Calculated properties

When rhombohedral In2GaNpCl6 (R3) is calculated with r2SCAN+rVV10 shifted to the HSE06 gap, the direct-transition absorption onset at α = 1 × 10⁴ cm⁻¹ is 3.29 eV, the calculated onset–gap separation (E_onset − E_gap) is 0.11 eV, the direct-transition absorption onset at α = 10 × 10⁴ cm⁻¹ is 4.61 eV, the α_direct at λ = 589 nm is 0.00 per μm and the maximum theoretical PV efficiency for a 0.5-micrometer-thick absorber (direct absorption only) is 1.7 %.

We ran r2SCAN+U shifted to the HSE06 gap on Mn2VF6 (P42/mnm) and found that its direct-transition absorption onset at α = 1 × 10⁴ cm⁻¹ is 4.67 eV, its calculated onset–gap separation (E_onset − E_gap) is 1.63 eV, its direct-transition absorption onset at α = 10 × 10⁴ cm⁻¹ is 8.07 eV, its α_direct at λ = 589 nm is 0.00 per μm and its maximum theoretical PV efficiency for a 0.5-micrometer-thick absorber (direct absorption only) is 0.1 %.

When hexagonal MnTi3O8 (P63mc) is calculated with r2SCAN+U shifted to the HSE06 gap, the direct-transition absorption onset at α = 1 × 10⁴ cm⁻¹ is 3.57 eV, the calculated onset–gap separation (E_onset − E_gap) is 0.00 eV, the direct-transition absorption onset at α = 10 × 10⁴ cm⁻¹ is 3.84 eV, the α_direct at λ = 589 nm is 0.00 per μm and the maximum theoretical PV efficiency for a 0.5-micrometer-thick absorber (direct absorption only) is 1.0 %.

We ran r2SCAN+rVV10 shifted to the HSE06 gap on monoclinic Ca2PbBr6 (C2/m) and found that its direct-transition absorption onset at α = 1 × 10⁴ cm⁻¹ is 4.35 eV, its calculated onset–gap separation (E_onset − E_gap) is 0.06 eV, its direct-transition absorption onset at α = 10 × 10⁴ cm⁻¹ is 4.98 eV, its α_direct at λ = 589 nm is 0.00 per μm and its maximum theoretical PV efficiency for a 0.5-micrometer-thick absorber (direct absorption only) is 0.0 %.

When Cs3AgSe2 (R-3c) is calculated with r2SCAN+rVV10 shifted to the HSE06 gap, the direct-transition absorption onset at α = 1 × 10⁴ cm⁻¹ is 3.47 eV, the calculated onset–gap separation (E_onset − E_gap) is 0.68 eV, the direct-transition absorption onset at α = 10 × 10⁴ cm⁻¹ is 3.88 eV, the α_direct at λ = 589 nm is 0.00 per μm and the maximum theoretical PV efficiency for a 0.5-micrometer-thick absorber (direct absorption only) is 1.5 %.

When monoclinic AgAsOS (P21) is calculated with r2SCAN shifted to the HSE06 gap, the direct-transition absorption onset at α = 1 × 10⁴ cm⁻¹ is 2.85 eV, the calculated onset–gap separation (E_onset − E_gap) is 0.04 eV, the direct-transition absorption onset at α = 10 × 10⁴ cm⁻¹ is 3.51 eV, the α_direct at λ = 589 nm is 0.00 per μm and the maximum theoretical PV efficiency for a 0.5-micrometer-thick absorber (direct absorption only) is 6.2 %.

When monoclinic Ba5Nb2O9(O2) (C2/c) is calculated with r2SCAN shifted to the HSE06 gap, the direct-transition absorption onset at α = 1 × 10⁴ cm⁻¹ is 4.64 eV, the calculated onset–gap separation (E_onset − E_gap) is 0.41 eV, the direct-transition absorption onset at α = 10 × 10⁴ cm⁻¹ is 5.72 eV, the α_direct at λ = 589 nm is 0.00 per μm and the maximum theoretical PV efficiency for a 0.5-micrometer-thick absorber (direct absorption only) is 0.0 %.

We ran r2SCAN shifted to the HSE06 gap on KAl(CO3)(OH)2 (Cmcm) and found that its direct-transition absorption onset at α = 1 × 10⁴ cm⁻¹ is 7.89 eV, its calculated onset–gap separation (E_onset − E_gap) is 0.67 eV, its direct-transition absorption onset at α = 10 × 10⁴ cm⁻¹ is 8.01 eV, its α_direct at λ = 589 nm is 0.00 per μm and its maximum theoretical PV efficiency for a 0.5-micrometer-thick absorber (direct absorption only) is 0.0 %.

When monoclinic KBeInCl4 (P21/m) is calculated with r2SCAN+rVV10 shifted to the HSE06 gap, the direct-transition absorption onset at α = 1 × 10⁴ cm⁻¹ is 4.90 eV, the calculated onset–gap separation (E_onset − E_gap) is 0.10 eV, the direct-transition absorption onset at α = 10 × 10⁴ cm⁻¹ is 4.97 eV, the α_direct at λ = 589 nm is 0.00 per μm and the maximum theoretical PV efficiency for a 0.5-micrometer-thick absorber (direct absorption only) is 0.0 %.

We ran r2SCAN+rVV10 shifted to the HSE06 gap on monoclinic CaAtBr (C2/m) and found that its direct-transition absorption onset at α = 1 × 10⁴ cm⁻¹ is 4.62 eV, its calculated onset–gap separation (E_onset − E_gap) is 0.18 eV, its direct-transition absorption onset at α = 10 × 10⁴ cm⁻¹ is 4.93 eV, its α_direct at λ = 589 nm is 0.00 per μm and its maximum theoretical PV efficiency for a 0.5-micrometer-thick absorber (direct absorption only) is 0.0 %.

We ran r2SCAN+rVV10 shifted to the HSE06 gap on C6H10Cl4N2Pt (P21/c) and found that its direct-transition absorption onset at α = 1 × 10⁴ cm⁻¹ is 3.61 eV, its calculated onset–gap separation (E_onset − E_gap) is 0.09 eV, its direct-transition absorption onset at α = 10 × 10⁴ cm⁻¹ is 4.23 eV, its α_direct at λ = 589 nm is 0.00 per μm and its maximum theoretical PV efficiency for a 0.5-micrometer-thick absorber (direct absorption only) is 0.8 %.

When monoclinic C8H10CdCl2N4 (Pc) is calculated with r2SCAN+rVV10 shifted to the HSE06 gap, the direct-transition absorption onset at α = 1 × 10⁴ cm⁻¹ is 4.93 eV, the calculated onset–gap separation (E_onset − E_gap) is 0.00 eV, the direct-transition absorption onset at α = 10 × 10⁴ cm⁻¹ is 4.98 eV, the α_direct at λ = 589 nm is 0.00 per μm and the maximum theoretical PV efficiency for a 0.5-micrometer-thick absorber (direct absorption only) is 0.0 %.

When monoclinic (C3H5ON2)(NO3) (Cc) is calculated with r2SCAN+rVV10 shifted to the HSE06 gap, the direct-transition absorption onset at α = 1 × 10⁴ cm⁻¹ is 5.33 eV, the calculated onset–gap separation (E_onset − E_gap) is 0.10 eV, the direct-transition absorption onset at α = 10 × 10⁴ cm⁻¹ is 5.62 eV, the α_direct at λ = 589 nm is 0.00 per μm and the maximum theoretical PV efficiency for a 0.5-micrometer-thick absorber (direct absorption only) is 0.0 %.

When BiBO3 (P2/c) is calculated with r2SCAN shifted to the HSE06 gap, the direct-transition absorption onset at α = 1 × 10⁴ cm⁻¹ is 4.10 eV, the calculated onset–gap separation (E_onset − E_gap) is 0.32 eV, the direct-transition absorption onset at α = 10 × 10⁴ cm⁻¹ is 4.72 eV, the α_direct at λ = 589 nm is 0.00 per μm and the maximum theoretical PV efficiency for a 0.5-micrometer-thick absorber (direct absorption only) is 0.0 %.

We ran r2SCAN+rVV10 shifted to the HSE06 gap on monoclinic KGdSiSe4 (P21) and found that its direct-transition absorption onset at α = 1 × 10⁴ cm⁻¹ is 3.22 eV, its calculated onset–gap separation (E_onset − E_gap) is 0.15 eV, its direct-transition absorption onset at α = 10 × 10⁴ cm⁻¹ is 3.83 eV, its α_direct at λ = 589 nm is 0.00 per μm and its maximum theoretical PV efficiency for a 0.5-micrometer-thick absorber (direct absorption only) is 2.6 %.

We ran r2SCAN+rVV10 shifted to the HSE06 gap on monoclinic Rb3Y2BiSe6 (C2/m) and found that its direct-transition absorption onset at α = 1 × 10⁴ cm⁻¹ is 3.56 eV, its calculated onset–gap separation (E_onset − E_gap) is 0.33 eV, its direct-transition absorption onset at α = 10 × 10⁴ cm⁻¹ is 3.63 eV, its α_direct at λ = 589 nm is 0.00 per μm and its maximum theoretical PV efficiency for a 0.5-micrometer-thick absorber (direct absorption only) is 0.9 %.

When monoclinic LiTbW2O8 (P2/c) is calculated with r2SCAN shifted to the HSE06 gap (remark: 4f levels left out), the direct-transition absorption onset at α = 1 × 10⁴ cm⁻¹ is 5.26 eV, the calculated onset–gap separation (E_onset − E_gap) is 0.14 eV, the direct-transition absorption onset at α = 10 × 10⁴ cm⁻¹ is 5.37 eV, the α_direct at λ = 589 nm is 0.00 per μm and the maximum theoretical PV efficiency for a 0.5-micrometer-thick absorber (direct absorption only) is 0.0 %.

When trigonal Sr9H14O2 (P-3) is calculated with r2SCAN shifted to the HSE06 gap, the direct-transition absorption onset at α = 1 × 10⁴ cm⁻¹ is 3.94 eV, the calculated onset–gap separation (E_onset − E_gap) is 0.15 eV, the direct-transition absorption onset at α = 10 × 10⁴ cm⁻¹ is 4.47 eV, the α_direct at λ = 589 nm is 0.00 per μm and the maximum theoretical PV efficiency for a 0.5-micrometer-thick absorber (direct absorption only) is 0.1 %.

When triclinic Sm(IO3)3·2H2O (P-1) is calculated with r2SCAN+rVV10 shifted to the HSE06 gap (remark: 4f levels left out), the direct-transition absorption onset at α = 1 × 10⁴ cm⁻¹ is 5.22 eV, the calculated onset–gap separation (E_onset − E_gap) is 0.10 eV, the direct-transition absorption onset at α = 10 × 10⁴ cm⁻¹ is 5.46 eV, the α_direct at λ = 589 nm is 0.00 per μm and the maximum theoretical PV efficiency for a 0.5-micrometer-thick absorber (direct absorption only) is 0.0 %.

When monoclinic C12H12Br2N8 (C2/c) is calculated with r2SCAN+rVV10 shifted to the HSE06 gap, the direct-transition absorption onset at α = 1 × 10⁴ cm⁻¹ is 4.31 eV, the calculated onset–gap separation (E_onset − E_gap) is 0.14 eV, the direct-transition absorption onset at α = 10 × 10⁴ cm⁻¹ is 4.53 eV, the α_direct at λ = 589 nm is 0.00 per μm and the maximum theoretical PV efficiency for a 0.5-micrometer-thick absorber (direct absorption only) is 0.0 %.

When smirnite (Bi2O2(TeO3)) is calculated with r2SCAN+rVV10 shifted to the HSE06 gap, the direct-transition absorption onset at α = 1 × 10⁴ cm⁻¹ is 3.46 eV, the calculated onset–gap separation (E_onset − E_gap) is 0.32 eV, the direct-transition absorption onset at α = 10 × 10⁴ cm⁻¹ is 4.22 eV, the α_direct at λ = 589 nm is 0.00 per μm and the maximum theoretical PV efficiency for a 0.5-micrometer-thick absorber (direct absorption only) is 1.8 %.

When tetragonal SmMg2H7 (P41212) is calculated with r2SCAN shifted to the HSE06 gap (remark: 4f levels left out), the direct-transition absorption onset at α = 1 × 10⁴ cm⁻¹ is 3.60 eV, the calculated onset–gap separation (E_onset − E_gap) is 0.33 eV, the direct-transition absorption onset at α = 10 × 10⁴ cm⁻¹ is 3.74 eV, the α_direct at λ = 589 nm is 0.00 per μm and the maximum theoretical PV efficiency for a 0.5-micrometer-thick absorber (direct absorption only) is 0.8 %.

We ran r2SCAN+rVV10 shifted to the HSE06 gap on monoclinic Rb3PrPm2S6 (C2/m) (remark: 4f levels left out) and found that its direct-transition absorption onset at α = 1 × 10⁴ cm⁻¹ is 3.59 eV, its calculated onset–gap separation (E_onset − E_gap) is 0.46 eV, its direct-transition absorption onset at α = 10 × 10⁴ cm⁻¹ is 3.69 eV, its α_direct at λ = 589 nm is 0.00 per μm and its maximum theoretical PV efficiency for a 0.5-micrometer-thick absorber (direct absorption only) is 0.8 %.

We ran r2SCAN shifted to the HSE06 gap on trigonal Ba3CaPu2O9 (P-3m1) and found that its direct-transition absorption onset at α = 1 × 10⁴ cm⁻¹ is 3.06 eV, its calculated onset–gap separation (E_onset − E_gap) is 0.04 eV, its direct-transition absorption onset at α = 10 × 10⁴ cm⁻¹ is 4.61 eV, its α_direct at λ = 589 nm is 0.00 per μm and its maximum theoretical PV efficiency for a 0.5-micrometer-thick absorber (direct absorption only) is 2.2 %.

We ran r2SCAN+rVV10 shifted to the HSE06 gap on triclinic C10H13CuN3O7 (P-1) and found that its direct-transition absorption onset at α = 1 × 10⁴ cm⁻¹ is 4.29 eV, its calculated onset–gap separation (E_onset − E_gap) is 0.64 eV, its direct-transition absorption onset at α = 10 × 10⁴ cm⁻¹ is 4.61 eV, its α_direct at λ = 589 nm is 0.00 per μm and its maximum theoretical PV efficiency for a 0.5-micrometer-thick absorber (direct absorption only) is 0.1 %.

When monoclinic Tl3Ba2PaS6 (C2/m) is calculated with r2SCAN+rVV10 shifted to the HSE06 gap, the direct-transition absorption onset at α = 1 × 10⁴ cm⁻¹ is 3.18 eV, the calculated onset–gap separation (E_onset − E_gap) is 0.51 eV, the direct-transition absorption onset at α = 10 × 10⁴ cm⁻¹ is 3.53 eV, the α_direct at λ = 589 nm is 0.00 per μm and the maximum theoretical PV efficiency for a 0.5-micrometer-thick absorber (direct absorption only) is 2.9 %.

When orthorhombic PtF4 (Fdd2) is calculated with r2SCAN shifted to the HSE06 gap, the direct-transition absorption onset at α = 1 × 10⁴ cm⁻¹ is 3.45 eV, the calculated onset–gap separation (E_onset − E_gap) is 0.02 eV, the direct-transition absorption onset at α = 10 × 10⁴ cm⁻¹ is 3.59 eV, the α_direct at λ = 589 nm is 0.00 per μm and the maximum theoretical PV efficiency for a 0.5-micrometer-thick absorber (direct absorption only) is 1.4 %.

We ran r2SCAN+rVV10 shifted to the HSE06 gap on C14H32CaN10O16 (P-1) and found that its direct-transition absorption onset at α = 1 × 10⁴ cm⁻¹ is 4.16 eV, its calculated onset–gap separation (E_onset − E_gap) is 0.89 eV, its direct-transition absorption onset at α = 10 × 10⁴ cm⁻¹ is 4.21 eV, its α_direct at λ = 589 nm is 0.00 per μm and its maximum theoretical PV efficiency for a 0.5-micrometer-thick absorber (direct absorption only) is 0.4 %.

When monoclinic NaLi3CoTeO6 (C2) is calculated with r2SCAN+U shifted to the HSE06 gap, the direct-transition absorption onset at α = 1 × 10⁴ cm⁻¹ is 4.63 eV, the calculated onset–gap separation (E_onset − E_gap) is 0.77 eV, the direct-transition absorption onset at α = 10 × 10⁴ cm⁻¹ is 5.43 eV, the α_direct at λ = 589 nm is 0.00 per μm and the maximum theoretical PV efficiency for a 0.5-micrometer-thick absorber (direct absorption only) is 0.0 %.

When BaRh2(SeO3)4 (P2/c) is calculated with r2SCAN shifted to the HSE06 gap, the direct-transition absorption onset at α = 1 × 10⁴ cm⁻¹ is 3.58 eV, the calculated onset–gap separation (E_onset − E_gap) is 0.18 eV, the direct-transition absorption onset at α = 10 × 10⁴ cm⁻¹ is 3.80 eV, the α_direct at λ = 589 nm is 0.00 per μm and the maximum theoretical PV efficiency for a 0.5-micrometer-thick absorber (direct absorption only) is 1.0 %.

When monoclinic CaOBr2 (Cm) is calculated with r2SCAN shifted to the HSE06 gap, the direct-transition absorption onset at α = 1 × 10⁴ cm⁻¹ is 4.01 eV, the calculated onset–gap separation (E_onset − E_gap) is 0.55 eV, the direct-transition absorption onset at α = 10 × 10⁴ cm⁻¹ is 4.50 eV, the α_direct at λ = 589 nm is 0.00 per μm and the maximum theoretical PV efficiency for a 0.5-micrometer-thick absorber (direct absorption only) is 0.0 %.

When orthorhombic Li4Ca(BO3)2 (Pnnm) is calculated with r2SCAN shifted to the HSE06 gap, the direct-transition absorption onset at α = 1 × 10⁴ cm⁻¹ is 7.26 eV, the calculated onset–gap separation (E_onset − E_gap) is 0.58 eV, the direct-transition absorption onset at α = 10 × 10⁴ cm⁻¹ is 8.05 eV, the α_direct at λ = 589 nm is 0.00 per μm and the maximum theoretical PV efficiency for a 0.5-micrometer-thick absorber (direct absorption only) is 0.0 %.